First-principles data

Within harmonic transition-state theory on r²SCAN+rVV10//rev-vdW-DF2, the CCHCHO* + O* → CCHCO* + OH* step on the (111) surface of Ir (remark: the same calculation in rev-vdW-DF2 missed its lab check on barriers) is found to have a log10 k_fwd (s⁻¹ per site, unit coverages) at 200 °C of -6.6, a log10 k_fwd (s⁻¹ per site, unit coverages) at 300 °C of -2.9, a log10 k_fwd (s⁻¹ per site, unit coverages) at 400 °C of -0.3 and a log10 k_b (s⁻¹ per site, unit coverages) at 300 °C of -1.8.
the C2H5* + O* → CH3CH* + OH* step on the (110) surface of Mo was studied in harmonic transition-state theory on RPBE//rev-vdW-DF2, where its log10 k_fwd (s⁻¹ per site, unit coverages) at 200 °C equals -0.8, its log10 k_fwd (s⁻¹ per site, unit coverages) at 300 °C equals 1.6, its log10 k_fwd (s⁻¹ per site, unit coverages) at 400 °C equals 3.3 and its log10 k_b (s⁻¹ per site, unit coverages) at 300 °C equals 8.5.
Within harmonic transition-state theory on optB88-vdW//rev-vdW-DF2, the elementary step CH3NH2* + * → CH2NH2* + H* on Ru(0001) (remark: the same calculation in rev-vdW-DF2 missed its lab check on barriers) is found to have a log10 of the rate constant of the forward reaction in s⁻¹ at 200 °C of 5.1, a log10 of the rate constant of the forward reaction in s⁻¹ at 300 °C of 6.4, a log10 of the rate constant of the forward reaction in s⁻¹ at 400 °C of 7.3, a log10 k_b (s⁻¹ per site, unit coverages) at 300 °C of 5.5 and a base-10 logarithm of the reactive sticking coefficient at 300 °C of 0.0.
the reaction Ti(CH3CH(CH3)OH)(CH3CH(CH3)O)3(NH)* → Ti(CH3CH(CH3)O)3(NH)* + CH3CH(CH3)OH* on N/Ti-terminated TiN(100) was studied in harmonic transition-state theory on RPBE//rev-vdW-DF2, where its log10 of the rate constant of the forward reaction in s⁻¹ at 200 °C equals 11.7, its log10 of the rate constant of the forward reaction in s⁻¹ at 300 °C equals 12.0, its log10 of the rate constant of the forward reaction in s⁻¹ at 400 °C equals 12.2 and its log10 k_b (s⁻¹ per site, unit coverages) at 300 °C equals 8.8.
C2H2(ads) → 2 CH(ads) on NbSi2(10-12) with Si termination was studied in harmonic transition-state theory on rev-vdW-DF2 (remark: this method missed its lab check on barriers), where its log10 of the rate constant of the forward reaction in s⁻¹ at 200 °C equals 5.8, its log10 of the rate constant of the forward reaction in s⁻¹ at 300 °C equals 7.1, its log10 of the rate constant of the forward reaction in s⁻¹ at 400 °C equals 8.1, its log10 k_b (s⁻¹ per site, unit coverages) at 300 °C equals 3.5 and its base-10 logarithm of the reactive sticking coefficient at 300 °C equals 0.0.
Within harmonic transition-state theory on rev-vdW-DF2, *Al(CH2CHCH2)I2 → *Al(CH2CHCH2)I + *I on the Al/Rh-terminated RhAl(110) facet (remark: this method missed its lab check on barriers) is found to have a log10 of the rate constant of the forward reaction in s⁻¹ at 200 °C of 12.4, a log10 of the rate constant of the forward reaction in s⁻¹ at 300 °C of 12.4, a log10 of the rate constant of the forward reaction in s⁻¹ at 400 °C of 12.4, a log10 k_b (s⁻¹ per site, unit coverages) at 300 °C of 11.8 and a base-10 logarithm of the reactive sticking coefficient at 300 °C of 0.0.
the elementary step *SiH3 → *SiH2 + *H on tetragonal-phase MoSi2(110) with mixed Mo/Si termination was studied in harmonic transition-state theory on RPBE//rev-vdW-DF2, where its log10 of the rate constant of the forward reaction in s⁻¹ at 200 °C equals 11.3, its log10 of the rate constant of the forward reaction in s⁻¹ at 300 °C equals 11.7, its log10 of the rate constant of the forward reaction in s⁻¹ at 400 °C equals 12.0 and its log10 k_b (s⁻¹ per site, unit coverages) at 300 °C equals 9.3.
Within harmonic transition-state theory on RPBE//rev-vdW-DF2, *AlH2F → *AlH2 + *F on the Al/Ir-terminated IrAl(110) facet (remark: a bond is so stretched that an adsorbate may be little more than its pieces; the saddle has no imaginary mode on a rigid slab) is found to have a log10 of the rate constant of the forward reaction in s⁻¹ at 200 °C of -5.8, a log10 of the rate constant of the forward reaction in s⁻¹ at 300 °C of -2.6, a log10 of the rate constant of the forward reaction in s⁻¹ at 400 °C of -0.4 and a log10 k_b (s⁻¹ per site, unit coverages) at 300 °C of 9.3.
the reaction SiFN(CH3)2* → N(CH3)2* + SiF* on Si-terminated PtSi(011) (axes b < a < c) was studied in harmonic transition-state theory on optB88-vdW//rev-vdW-DF2 (remark: the same calculation in rev-vdW-DF2 missed its lab check on barriers), where its log10 of the rate constant of the forward reaction in s⁻¹ at 200 °C equals 7.6, its log10 of the rate constant of the forward reaction in s⁻¹ at 300 °C equals 8.6, its log10 of the rate constant of the forward reaction in s⁻¹ at 400 °C equals 9.3 and its log10 k_b (s⁻¹ per site, unit coverages) at 300 °C equals 6.7.
the elementary step CH3C(CH)O* + * → CH3C(C)O* + H* on Rh(111) was studied in harmonic transition-state theory on optB88-vdW//rev-vdW-DF2 (remark: the same calculation in rev-vdW-DF2 missed its lab check on barriers), where its log10 of the rate constant of the forward reaction in s⁻¹ at 200 °C equals 7.2, its log10 of the rate constant of the forward reaction in s⁻¹ at 300 °C equals 8.2, its log10 of the rate constant of the forward reaction in s⁻¹ at 400 °C equals 9.0 and its log10 k_b (s⁻¹ per site, unit coverages) at 300 °C equals 8.3.
the reaction Mo(N(CH3)2)(NH3)* → Mo(N(CH3)2)* + NH3* on Mo/N-terminated β-Mo2N(001) was studied in harmonic transition-state theory on RPBE//rev-vdW-DF2, where its log10 of the rate constant of the forward reaction in s⁻¹ at 200 °C equals 4.1, its log10 of the rate constant of the forward reaction in s⁻¹ at 300 °C equals 5.7 and its log10 of the rate constant of the forward reaction in s⁻¹ at 400 °C equals 6.7.
Within harmonic transition-state theory on optB88-vdW//rev-vdW-DF2, cleavage of fluorine from surface-bound SiF2I, with SiFI and F both staying adsorbed, on Mo3Si(110) terminated by silicon (remark: the same calculation in rev-vdW-DF2 missed its lab check on barriers) is found to have a log10 of the rate constant of the forward reaction in s⁻¹ at 200 °C of 3.8, a log10 of the rate constant of the forward reaction in s⁻¹ at 300 °C of 5.4, a log10 of the rate constant of the forward reaction in s⁻¹ at 400 °C of 6.5 and a log10 k_b (s⁻¹ per site, unit coverages) at 300 °C of 9.1.
the reaction Ta((CH3)3CN)(CH3NCH2)(N(CH3)2)2* → Ta((CH3)3CN)(N(CH3)2)2* + CH3NCH2* on Al-terminated Al3Ta(110) was studied in harmonic transition-state theory on r²SCAN+rVV10//rev-vdW-DF2 (remark: the same calculation in rev-vdW-DF2 missed its lab check on barriers; the saddle has no imaginary mode on a rigid slab), where its log10 of the rate constant of the forward reaction in s⁻¹ at 200 °C equals 0.8, its log10 of the rate constant of the forward reaction in s⁻¹ at 300 °C equals 3.2, its log10 of the rate constant of the forward reaction in s⁻¹ at 400 °C equals 4.8 and its log10 k_b (s⁻¹ per site, unit coverages) at 300 °C equals 4.4.
Within harmonic transition-state theory on rev-vdW-DF2, the elementary step CH3C(CH3)OH* + * → CH3C(CH3)O* + H* on Cu(111) (remark: this method missed its lab check on barriers) is found to have a log10 of the rate constant of the forward reaction in s⁻¹ at 200 °C of 12.3, a log10 of the rate constant of the forward reaction in s⁻¹ at 300 °C of 12.7, a log10 of the rate constant of the forward reaction in s⁻¹ at 400 °C of 13.1 and a log10 k_b (s⁻¹ per site, unit coverages) at 300 °C of 5.6.
Within harmonic transition-state theory on optB88-vdW//rev-vdW-DF2, the reaction H2O* → OH* + H* on Al/Co-terminated CoAl(110) (remark: the same calculation in rev-vdW-DF2 missed its lab check on barriers) is found to have a log10 of the rate constant of the forward reaction in s⁻¹ at 200 °C of 8.9, a log10 of the rate constant of the forward reaction in s⁻¹ at 300 °C of 9.4, a log10 of the rate constant of the forward reaction in s⁻¹ at 400 °C of 9.9, a log10 k_b (s⁻¹ per site, unit coverages) at 300 °C of -0.2 and a base-10 logarithm of the reactive sticking coefficient at 300 °C of -1.9.
Within harmonic transition-state theory on RPBE//rev-vdW-DF2, the Langmuir–Hinshelwood reaction between Al(N(CH3)2)3* and ScI3* yielding Al(N(CH3)2)3I* and ScI2* on the Al/Sc-terminated Al3Sc(111) slab is found to have a log10 k_fwd (s⁻¹ per site, unit coverages) at 200 °C of -3.1, a log10 k_fwd (s⁻¹ per site, unit coverages) at 300 °C of -0.7, a log10 k_fwd (s⁻¹ per site, unit coverages) at 400 °C of 1.0 and a log10 k_b (s⁻¹ per site, unit coverages) at 300 °C of 13.1.
the CCCH2CH(O)O* + O* → CCCHCH(O)O* + OH* step on the (110) surface of W was studied in harmonic transition-state theory on RPBE//rev-vdW-DF2, where its log10 k_fwd (s⁻¹ per site, unit coverages) at 200 °C equals -10.3, its log10 k_fwd (s⁻¹ per site, unit coverages) at 300 °C equals -6.2, its log10 k_fwd (s⁻¹ per site, unit coverages) at 400 °C equals -3.4 and its log10 k_b (s⁻¹ per site, unit coverages) at 300 °C equals 7.3.
Within harmonic transition-state theory on optB88-vdW//rev-vdW-DF2, cleavage of fluorine from surface-bound Al(C2H5)3F, with Al(C2H5)3 and F both staying adsorbed, on RuAl(100) terminated by aluminum (remark: the same calculation in rev-vdW-DF2 missed its lab check on barriers; only an estimate, as no saddle converged) is found to have a log10 of the rate constant of the forward reaction in s⁻¹ at 200 °C of 3.7, a log10 of the rate constant of the forward reaction in s⁻¹ at 300 °C of 4.8, a log10 of the rate constant of the forward reaction in s⁻¹ at 400 °C of 5.7 and a log10 k_b (s⁻¹ per site, unit coverages) at 300 °C of 7.8.
Within harmonic transition-state theory on rev-vdW-DF2, the reaction SiCH3* → CH3* + Si* on Co/Si-terminated CoSi(100) (remark: this method missed its lab check on barriers) is found to have a log10 of the rate constant of the forward reaction in s⁻¹ at 200 °C of 3.4, a log10 of the rate constant of the forward reaction in s⁻¹ at 300 °C of 5.0, a log10 of the rate constant of the forward reaction in s⁻¹ at 400 °C of 6.1 and a log10 k_b (s⁻¹ per site, unit coverages) at 300 °C of 7.0.
Within harmonic transition-state theory on RPBE//rev-vdW-DF2, the reaction Ni(iPr-amd)* → Ni(CH3CH(CH3)NC(CH3)NC(CH3)CH3)* + H* on Ni-terminated δ-Ni2Si(100) (axes b < a < c) (iPr-amd: N,N'-diisopropylacetamidinate) is found to have a log10 of the rate constant of the forward reaction in s⁻¹ at 200 °C of 12.5, a log10 of the rate constant of the forward reaction in s⁻¹ at 300 °C of 12.8, a log10 of the rate constant of the forward reaction in s⁻¹ at 400 °C of 13.0 and a log10 k_b (s⁻¹ per site, unit coverages) at 300 °C of 8.8.
Within harmonic transition-state theory on RPBE//rev-vdW-DF2, the reaction SiI3N(C(CH3)(NCH3))(CH3)* → SiI2N(C(CH3)(NCH3))(CH3)* + I* on Si-terminated CoSi2(111) (remark: a lower, chelated state may have been missed; the reactant is unbound in this method, so this means little) is found to have a log10 of the rate constant of the forward reaction in s⁻¹ at 200 °C of 6.0, a log10 of the rate constant of the forward reaction in s⁻¹ at 300 °C of 7.2 and a log10 of the rate constant of the forward reaction in s⁻¹ at 400 °C of 8.0.
Within harmonic transition-state theory on RPBE//rev-vdW-DF2, cleavage of hydrogen from surface-bound SiHI, with SiI and H both staying adsorbed, on Mo5Si3(110) terminated by silicon is found to have a log10 of the rate constant of the forward reaction in s⁻¹ at 200 °C of 9.5, a log10 of the rate constant of the forward reaction in s⁻¹ at 300 °C of 10.1, a log10 of the rate constant of the forward reaction in s⁻¹ at 400 °C of 10.5 and a log10 k_b (s⁻¹ per site, unit coverages) at 300 °C of 7.6.
Al(CH2CHCH2)(CH3)2* → Al(CH3)2* + CH2CHCH2* on Al/Ni-terminated NiAl(110) was studied in harmonic transition-state theory on optB88-vdW//rev-vdW-DF2 (remark: the same calculation in rev-vdW-DF2 missed its lab check on barriers; the saddle has no imaginary mode on a rigid slab), where its log10 of the rate constant of the forward reaction in s⁻¹ at 200 °C equals 10.9, its log10 of the rate constant of the forward reaction in s⁻¹ at 300 °C equals 11.3, its log10 of the rate constant of the forward reaction in s⁻¹ at 400 °C equals 11.6, its log10 k_b (s⁻¹ per site, unit coverages) at 300 °C equals 8.6 and its base-10 logarithm of the reactive sticking coefficient at 300 °C equals 0.0.
the reaction ring-C6* → chain-C6* on Al-terminated γ-TiAl(110) (chain-C6: a chain of bare carbon atoms, ring-C6: a ring of bare carbon atoms) was studied in harmonic transition-state theory on optB88-vdW//rev-vdW-DF2 (remark: the same calculation in rev-vdW-DF2 missed its lab check on barriers; the surface itself rearranges), where its log10 of the rate constant of the forward reaction in s⁻¹ at 200 °C equals 8.5, its log10 of the rate constant of the forward reaction in s⁻¹ at 300 °C equals 9.4, its log10 of the rate constant of the forward reaction in s⁻¹ at 400 °C equals 10.0 and its common logarithm of the rate constant of the back reaction in s⁻¹ at 300 °C equals -7.5.